According to r2SCAN ΔSCF on r2SCAN+rVV10 geometries, a Hf atom (bonded to 4 O, and to O of the surface) of intact adsorbed Hf(OEt)4 on a-SiO2 with CH3 bonded to surface Si at 4.1 groups/nm² (surface coverage 0.34 nm⁻²) (remark: its lab check passed, but had no case like this; one small patch, and a learned potential made the glass; its calibration, in a metal, may not carry over; less sure for a transition metal in a compound) has a Hf 4f7/2 BE (vs. E_vac of the adsorbate-free surface, one-point calibration to experiment) of 20.62 eV.
According to PBEsol on HSE06 geometries, the Sn(Zn)–Ag(Zn) complex in wurtzite ZnO (charge +2, spin 1/2, about C1 symmetry, nucleus: Sn with 5 O at 1.96 to 2.15 Å, part of the defect, 3.24 Å from the atom with the most spin) has a net unpaired spin inside the atomic Voronoi polyhedron of -0.001 electrons.
According to LDA, layered hexagonal (held flat) Al0.67Sc0.33N with Zn on 2.08% of the cation sites and Ti on 2.08% of the cation sites (stress-free, one quasi-random Al30Sc16TiZnN48 cell) (remark: not checked against measurements) has a unit-cell parameter a of 3.412 Å and a unit-cell parameter c of 4.239 Å.
According to BEEF-vdW on rev-vdW-DF2 geometries, an ordered monolayer of the thiol C4H10S (R-SH → RS* + ½ H2, R = butyl) on bare RuAl(110) (3.99 molecules per nm², 1 per cell) (remark: not checked against measurements; r2SCAN+rVV10's magnetism here may be an artefact) has a monolayer formation energy per molecule from the uncoated substrate and the vapor (negative values favorable) of -2.03 eV and a work function Φ of the uncoated substrate of 4.91 eV.
At the harmonic transition-state theory on optB88-vdW//rev-vdW-DF2 level, the reaction MoCp(CO)2(NO)* → MoCp(CO)(NO)* + CO* on Mo(321) precovered with 10.8 H per nm² (slab cell with a surface area of 1.67 nm²) (remark: the same calculation in rev-vdW-DF2 missed its lab check on clean surfaces' barriers; may be too fast, as any rise to the separated fragments isn't counted) shows a log10 of the reactive uptake coefficient at 300 °C, excluding site blocking by the layer of 0.0.
At the HSE06 level, the Zn(Sn)–Zn(Sn) complex in cassiterite (SnO2) (charge -3, spin 1/2, about Cs symmetry, nucleus: Zn with 6 O at 2.01 to 2.15 Å, part of the defect, 2.15 Å from the atom with the most spin) shows a C_Q(⁶⁷Zn) of 8.79 MHz, an asymmetry parameter η of 0.23, a net unpaired spin inside the atomic Voronoi polyhedron of -0.002 electrons, an integrated s spin density inside the atomic PAW sphere of -0.002 electrons, a l = 1 component of the spin population in the atom's PAW sphere of -0.003 electrons and a d contribution to the site's PAW-sphere spin magnetisation of 0.003 electrons.
At the HSE06 level, a C dangling bond (backed by three Si, a C adatom over a second-layer C) with added NH2 near the interface of SiO2 on the polar faces of 4H-SiC (depth 0.4 Å in a-SiO2 from interface 1, on Si-face 4H-SiC (0001)) (remark: one site in one model; a lower structure may be missing; the passivant also bonds to other atoms; the defect moves or rebonds away from this site; this method missed its lab check) shows a +2/+1 trap level above the valence band edge of 4H-SiC of 1.09 eV.
According to harmonic transition-state theory on RPBE//rev-vdW-DF2, the decomposition of RhF6* to RhF5* + F* over Al/Rh-terminated RhAl(110) in the presence of coadsorbed C2H5 (4.0 nm⁻²) (slab cell with a surface area of 1.01 nm²) (remark: the layer rearranges into a higher form than its reference, and a lower one may exist; any barrier to entering the layer is left out; may be too fast, as any rise to the separated fragments isn't counted) has a log10 of the reactive uptake coefficient at 300 °C, excluding site blocking by the layer of 0.0.
At the DD-r2SCAN level, the Ge(Hf) defect in HfZrO4 (space group Pc, monoclinic) (net spin moment: 1 μB for charge -1, 0 μB for charge -2) (remark: one charge is never the lowest (negative U); such barriers missed their lab check, and real ones can be far lower) shows a classical e⁻ capture barrier (CCD curve crossing, q_initial = -1) of 0.22 eV and a Marcus-theory energy barrier to electron capture, initial charge -1 of 0.16 eV.
At the r2SCAN+rVV10 level, perovskite (BaTiO3)_8 containing 1 Ba-site Sr and 1 Ti-site Hf (single SQS, zero stress, space group R3m) (remark: not checked against measurements) shows an average length of the bonds to hafnium of 2.072 Å, a smallest nearest-neighbor distance around Hf of 2.056 Å, an ECoN(Hf) of 6, a maximum Hf displacement from the ideal position of 0.06 Å and a maximum O displacement from the ideal position of 0.08 Å.
According to r2SCAN+rVV10, the band of the Zn-O stretch of O bonded to two Ga and two Zn (mixed with the Zn-C stretch of CH2 bonded to C and Zn; one mode per cell) at the reacting site before the step O-H* + O-ZnEt* → (O)2Zn* + C2H6 (earlier: ZnEt2 binds at O-H and loses Et as C2H6) on amorphous InGaZnO4 surface carrying 6.9 × 10¹⁴ OH/cm² (1.2 nm² per periodic cell) (remark: not checked against measurements; one small patch, and a learned potential made the glass) has an out-of-plane IR intensity per cell of 4.7 km/mol.
At the HSE06 level, a Si atom (bonded to 3 O at 1.61 to 1.63 Å and 1 Si at 2.41 Å; 1.2 Å from the defect's centre; 4.6 Å into the amorphous SiO2 from the interface) at an O vacancy (charge 0; 4.3 Å into the amorphous SiO2 from the interface) in a stack of SiO2 on GaN(1-100) (remark: one small model of the interface) shows a Si IAO charge (ground state) of 1.38 e.